- tetragonal Cr2CuO4 (No. 141), neutral Cr vacancy, Cr-rich: DFT (r2SCAN) formation energy 6.2 eV
- Li7O2Cl3 (No. 139), neutral Li vacancy, Li-rich: DFT (r2SCAN) formation energy 3.9 eV